Calculated properties

Q: What does harmonic transition-state theory on rev-vdW-DF2 give for *CHCHC → *CCHC + *H on Rh(111) predosed with carbon to 4.0 atoms nm⁻² (A = 1.01 nm²) (remark: this method missed its lab check on clean surfaces' barriers; the layer rearranges into a higher form than its reference, and a lower one may exist)?
A: The 200 °C forward rate constant, log10(k/s⁻¹) is 6.1, the 300 °C forward rate constant, log10(k/s⁻¹) is 7.3, the 400 °C forward rate constant, log10(k/s⁻¹) is 8.2 and the log10(k_rev/s⁻¹) at 300 °C, per site at unit coverages is 9.1.

Q: What does PBEsol (partly with r2SCAN force constants) + T-matrix and Boltzmann transport give for Al_Hf in m-hafnium(IV) oxide (q = +1, defect density 1×10²⁰ cm⁻³, without phonon-carrier scattering, orientational average) (remark: the same calculation in r2SCAN missed its lab check on dopants that give free carriers; the defect's scattering is probably a little low; the host's anharmonic force constants fit less well than usual; rough, as a distortion around the defect is nearly unstable)?
A: The kL (T = 200 K) is 12.7 W/(m·K), the kL (T = 400 K) is 7.27 W/(m·K) and the kL (T = 600 K) is 5.29 W/(m·K).

Task: estimate the HSE06 on r2SCAN geometries result for an O atom (bonded to 2 In and 2 Zn; 3.76 Å from the defect) at an O vacancy (charge 0; the missing O was bonded to 1 In, 1 Ga and 1 Zn; nearest metals Ga at 1.8 Å, In at 2.1 Å, Zn at 2.4 Å, Ga at 2.8 Å and Ga at 3.2 Å) in non-crystalline InGaZnO₄ (remark: such values missed their lab check; a learned potential made the glass; it may ionize in a larger cell).
Answer: C_Q(¹⁷O) -1.86 MHz

Q: What does RPBE give for W substituting for Mo at the (112)[1-10] symmetric tilt grain boundary in C11b MoSi2 (one solute atom per 0.82 nm²) (remark: not checked against measurements)?
A: The Rice-Wang change in work of separation per solute atom, solute at its most stable site on either fracture surface (negative if embrittling) is 0.04 eV.

Task: estimate the DFT-r2SCAN result for an In atom (bonded to 6 O at 2.09 to 2.51 Å) in amorphous InZnO_x (In/Zn = 2/1) (undefected host, quenched structure no. 1) (remark: such values missed their lab check, which had only other elements; a learned potential made the glass).
Answer: ¹¹⁵In C_Q 248 MHz and EFG asymmetry parameter η 0.83

Q: What does LAK on r2SCAN geometries give for an H atom (of a hydroxyl; nearest O at 0.983 and 1.88 Å; its O has In at 2.14 Å (which has 6 O), In at 2.20 Å (6 O)) at interstitial H (charge -1; as a hydroxyl; nearest metals Zn at 2.5 Å, In at 2.5 Å, In at 2.5 Å, In at 2.7 Å and Zn at 2.9 Å) in amorphous In-Ga-Zn oxide (In:Ga:Zn = 4:2:3) (remark: such values missed their lab check, which had only other elements; a learned potential made the glass; it may ionize in a larger cell; metals trap two of the electrons, and in HSE06 such forms are almost never as stable as charge +1)?
A: The ²H NMR quadrupolar coupling parameter C_Q is 0.235 MHz and the EFG asymmetry parameter η is 0.07.

Q: What does DFT-r2SCAN give for AlN in the sodium chloride structure with Be occupying 4.17% of the cation positions and O occupying 4.17% of the anion positions (unstressed, disorder represented by a single Al₄₆Be₂N₄₆O₂ quasirandom cell) (remark: the same calculation in r2SCAN+rVV10 missed its lab check)?
A: The total energy relative to the wurtzite structure is 349.7 meV per formula unit.

Task: estimate the r2SCAN+rVV10 result for NH3 adsorbed on graphite(0001) (intact molecule, surface coverage 0.77 nm^-2).
Answer: deformation energy of the substrate 0.01 eV, ΔE_def of the adsorbate 0.00 eV, adsorbate-slab interaction energy, excluding deformation energies -0.16 eV, Ec^nl contribution to E_ads -0.08 eV, ZPE change on adsorption 0.02 eV and maximum adsorbate vibrational wavenumber (harmonic approximation) 3584 cm^-1

Task: estimate the r2SCAN+rVV10//rev-vdW-DF2 result for CH₃CHCH* → CH₃CCH* + H* on W(110) (remark: not checked against measurements).
Answer: reaction energy for separately adsorbed reactants and products -1.58 eV

Q: What does transition-state theory on optB88-vdW//r2SCAN+rVV10 give for tetrakis(ethylmethylamido)hafnium adsorbed on dried amorphous SiO2, with strained, exposed Si and 1.4 free OH per nm² (1.45 nm² cell) (remark: not checked against measurements; one patch of a glass that a learned potential made; the slab has a lower form)?
A: The Arrhenius activation energy Ea,des for desorption of the intact molecule, T = 250 °C is 3.51 eV, the log10 k_des (k_des in s⁻¹) for desorption of the intact molecule at 150 °C is -17.8, the log10 k_des (k_des in s⁻¹) for desorption of the intact molecule at 250 °C is -9.8, the log10 k_des (k_des in s⁻¹) for desorption of the intact molecule at 350 °C is -4.4 and the log10 k_des (k_des in s⁻¹) for desorption of the intact molecule at 450 °C is -0.5.

Task: estimate the rev-vdW-DF2//r2SCAN+rVV10 result for the reaction Hf(NMe2)4 → C8H23HfN4* + H* (by C-H scission; Hf(NMe2)4 = tetrakis(dimethylamido)hafnium) at a full inhibitor layer of acetic acid (bound by AcOH → C2H3O* + O* + ½ H2; 3.9 per nm²), less one molecule per cell, on clean (110) surface of molybdenum (supercell area of 1.54 nm²) (remark: not checked against measurements).
Answer: E(adsorbed products) − E(separated reactants) -2.17 eV

Task: estimate the r2SCAN-D4//ωB97X-D3(BJ) result for the gas-phase dissociative ionization e⁻ + PhCF3 → C7H5F2⁺ (SMILES F[C](F)c1ccccc1) + F + 2 e⁻ (parent molecule: trifluoromethylbenzene).
Answer: thermochemical threshold Eth(0 K) 11.82 eV

Q: What does scalar-relativistic CCSD(T) give for an isolated pair of neutral B and As atoms (lowest electronic state found, head-on collision, by centre-of-mass energy) (remark: not checked against measurements)?
A: The distance of closest approach at 1 eV is 1.409 angstrom, the distance of closest approach at 3 eV is 1.340 angstrom, the distance of closest approach at 10 eV is 1.197 angstrom, the distance of closest approach at 30 eV is 0.997 angstrom, the distance of closest approach at 100 eV is 0.736 angstrom and the distance of closest approach at 300 eV is 0.532 angstrom.

Q: What does DFT-HSE06 give for an N vacancy near the interface of pseudomorphic Al0.25Ga0.75N on GaN(0001) (3.5 Å into the Al0.25Ga0.75N from interface 1, the Ga face, (0001), of GaN against Al0.25Ga0.75N, at a site bonded to 1 Al + 3 Ga) (remark: one site in one model; this method missed its lab check; includes rebonding)?
A: The mass-weighted distortion ΔQ (+3/+1) is 7.3 amu^½ Å.

Q: What does r2SCAN+rVV10 give for an unsupported 5-cation-layer ZrO₂ (001) slab cleaved from the centrosymmetric orthorhombic Pbcn phase (pristine surface, indexed using lattice parameters 5.0, 5.6 and 5.2 Å) (remark: not checked against measurements; the Pbcn crystal isn't quite a minimum)?
A: The interplanar spacing of cation planes 1 and 2, indexed from the surface with the higher vacuum energy level is 2.275 angstrom, the interplanar spacing of cation planes 2 and 3, indexed from the surface with the higher vacuum energy level is 2.757 angstrom, the interplanar spacing of cation planes 3 and 4, indexed from the surface with the higher vacuum energy level is 2.433 angstrom and the interplanar spacing of cation planes 4 and 5, indexed from the surface with the higher vacuum energy level is 2.644 angstrom.

Task: estimate the HSE06 on r2SCAN geometries result for an O atom (bonded to 1 In and 2 Ga; 2.99 Å from the defect) at an O vacancy holding one H (charge -1; as H on metal; the missing O was bonded to 1 In and 2 Ga; nearest metals Ga at 1.9 Å, Ga at 2.1 Å, In at 2.2 Å, In at 3.5 Å and Ga at 3.7 Å) in amorphous In-Ga oxide (In:Ga = 1:1) (remark: such values missed their lab check; a learned potential made the glass; metals trap two of the electrons, and in HSE06 such forms are almost never as stable as charge +1).
Answer: C_Q(¹⁷O) 5.17 MHz

Q: What does transition-state theory on r2SCAN+rVV10 give for the reaction N-H* + SiH3(NiPr2) → N-SiH2(NiPr2)* + H2 (SiH3(NiPr2) = (diisopropylamino)silane) on a-Si₃N₄ with 4.3 NH₂/nm² and 4.3 NH/nm² (1.16 nm² periodic slab, gas held at 10 Pa) (remark: this method missed its lab check on sticking probabilities; a lower path may exist; its edge-sharing tetrahedra may be unusually reactive; one patch of a glass that a learned potential made; the slab has a lower form; with estimated vibrations)?
A: The log10 of the site-normalised net rate (s⁻¹) at 150 °C, parallel reactions not considered is -10.3, the log10 of the site-normalised net rate (s⁻¹) at 250 °C, parallel reactions not considered is -9.0, the log10 of the site-normalised net rate (s⁻¹) at 350 °C, parallel reactions not considered is -8.0 and the log10 of the site-normalised net rate (s⁻¹) at 450 °C, parallel reactions not considered is -7.3.

Q: What does r2SCAN-D4//ωB97X-D3(BJ) give for the gas-phase dissociative electron attachment e⁻ + TeOF3 → TeF3⁻ + O (remark: not checked against measurements)?
A: The thermochemical threshold Eth(0 K) is 0.32 eV.

Q: What does DD-PBE0 give for self-trapped holes (a peroxide at charge +2) in amorphous In-Ga oxide (In:Ga = 2:1) (on atoms within a few Å of an O site at the top of the valence band, originally bonded to In at 2.02 Å, In at 2.07 Å, In at 2.14 Å, Fermi level at the conduction band minimum, against the perfect film) (remark: a learned potential made the glass; not checked against measurements, and a related check on crystals missed; a single hole may be bound too weakly; one site in one model)?
A: The defect formation energy, q = +1 is 2.25 eV.

Task: estimate the ωB97M(2)//PBE0-D3(BJ) result for the gas-phase reaction Hf(OiPr)4 + NH3 → Hf(NH2)(OiPr)3 + iPrOH (remark: not checked against measurements; the saddle lies below the separated products; the barrier from the reactants' complex may be much higher).
Answer: enthalpy of activation, ΔH‡, at T = 298 K for a single step, with separated reactants as the zero of enthalpy 37.6 kJ/mol

Q: What does r2SCAN+rVV10 give for the Ta_3 cluster on α-Al₂O₃(0001) hydroxylated with 15.3 bridging OH per nm² (not reacted with the substrate) (remark: this method missed its lab check; rests on an intact structure that is metastable against reacting with the surface)?
A: The energy of the heaped or upright form less the flat-lying form is -0.20 eV.

Task: estimate the ωB97M-V/SMD//B3LYP-D4 result for the aqueous cleavage of the Si-N bond of SiH2(NH2)-NHSiH3 (a cluster model of hydrogen-rich nitride or polysilazane) by F⁻ (3 extra explicit H2O, [etchant] = 1 M, associative pathway) (remark: this method missed its lab check; the change with temperature is unreliable; ωB97M-V's Si-N barriers are far below those from measured etch rates).
Answer: free energy of activation ΔG_act (80 °C, max. rise from reactants or any prior minimum) 80.4 kJ/mol and common logarithm of the transition-state theory (TST) rate per bond per second in 1 molar etchant at 80 °C 1.0

Q: What does harmonic transition-state theory on rev-vdW-DF2 give for the reaction C2* → 2 C* on Si/Ti-terminated C54-TiSi2(131) (axes a < b < c) (remark: this method missed its lab check on barriers; the surface itself rearranges; the saddle has no imaginary mode on a rigid slab; a much lower path may exist)?
A: The log10(k_rev/s⁻¹) at 300 °C, per site at unit coverages is 4.3.

Task: estimate the CCSD(T)//ωB97X-D3(BJ) result for the gas-phase dissociative ionization e⁻ + AlH3(thf) → AlH3 + THF⁺ + 2 e⁻ (thf: tetrahydrofuran) (remark: not checked against measurements).
Answer: thermochemical threshold Eth(0 K) 10.49 eV

Q: What does r2SCAN+rVV10 give for the etch step (*Ge)(*Si)GeCl2 + HCl(g) → (*Si)GeCl3 + *GeH (HCl breaking the Ge-Ge back bond; once the site has reacted with 1 HCl) on (100)-oriented Si₀.₅Ge₀.₅ with a 2×1 surface whose dimer atoms each carry one Cl (at the Ge that starts bonded to Cl at 2.17, Cl at 2.18, Si at 2.41 and Ge at 2.45 Å, whose 2.45 Å bond breaks, 1.22 nm² cell) (remark: includes the strain of a crowded layer; one random arrangement of the alloy)?
A: The product Ge-Cl bond length (new bond) is 2.16 angstrom and the product Ge-H bond length (new bond) is 1.53 angstrom.

Task: estimate the ωB97M-V//ωB97X-D3(BJ) result for the gas-phase dissociative electron attachment e⁻ + SiMe(NH2)3 → Si(NH2)3⁻ + CH3 (remark: not checked against measurements).
Answer: thermochemical threshold Eth(0 K) 3.28 eV

Task: estimate the HSE06-D3(BJ)//r2SCAN+rVV10 result for the reaction Al* + 3 F* + 2 H2(g) → AlH2F(g) + 2 HF(g) at the added Al atom (originally bonded to 5 F) on α-AlF3(01-12) with one added AlF3 unit (1.92 nm² cell) (remark: r2SCAN+rVV10 missed its lab check on which materials etch).
Answer: overall reaction energy per removed atom 6.30 eV

Q: What does ωB97M-V/C-PCM//B3LYP-D4 give for HF-induced splitting of Ge(OH)₂F-OGe(OH)₃ (GeO₂ model cluster) at its Ge–O bond under aqueous conditions (3 extra explicit H2O, [etchant] = 1 M, associative pathway) (remark: this method missed its lab check)?
A: The ΔG(separated reactants → reactant complex) at 25 °C is 21.4 kJ/mol, the ΔG_TS1 referenced to the separate reactants (Ge–F bond making and H transfer, T = 25 °C) is 17.7 kJ/mol, the Gibbs free energy at 25 °C of adduct intermediate Int1 referenced to the infinitely separated reactants is 8.0 kJ/mol, the free energy of intermediate 2 (an adduct) with respect to the isolated reactants at 25 °C is 2.1 kJ/mol, the Gibbs free energy of TS3 (Ge-O bond formation) relative to the separated reactants at 25 °C is 6.0 kJ/mol and the Gibbs energy of the third reaction intermediate (adduct) minus the summed Gibbs energies of the individual reactants at 25 °C is -5.5 kJ/mol.

Q: What does r2SCAN+rVV10 give for one H2 molecule in non-crystalline SiOCN with 11 atom % H (represented by Si₄₀O₄₀N₁₈C₁₀H₁₄) (TS geometry, bottleneck site of one supercell, within a ring formed by 7 Si, 2 N and 5 O atoms, centred 1.76 Å from the closest atom of the undistorted network, shortest contact H···O = 2.10 Å) (remark: the glass is a bond-switching model)?
A: The QTAIM charge of the molecule is 0.00 e, the intramolecular bond length is 0.732 angstrom, the maximum host-atom displacement is 1.22 angstrom and the glass-network distortion energy ΔE_dist is 0.35 eV.

Task: estimate the harmonic transition-state theory on rev-vdW-DF2 result for Si₃H₈* + Cl* → SiH₃SiH₂SiH₂* + HCl* on Si-terminated CoSi₂(111) (remark: this method missed its lab check on barriers; a pose with a barely broken bond is lower; a lower path, on which other bonds change too, may exist; DFT didn't follow the whole path).
Answer: log10(k_rev/s⁻¹) at 300 °C, per site at unit coverages 4.7

Task: estimate the rev-vdW-DF2 result for gaseous Sn(OCH2tBu)2 (from the crystal with space group P1, 2 formula units per primitive cell).
Answer: dipole moment magnitude 1.75 D, lowest ω_harm 26 cm^-1 and mean Sn-O bond length 2.008 angstrom

Q: What does r2SCAN-D4/SMD//B3LYP-D4 with 12 explicit outer waters give for the aqueous half-reaction [MoF3(OH)(H2O)2] + H⁺ + e⁻ ⇌ [MoF3(H2O)3] (remark: the method's mean absolute error on like measurements is 0.30 V)?
A: The standard reduction potential E° versus the standard hydrogen electrode is 0.03 V.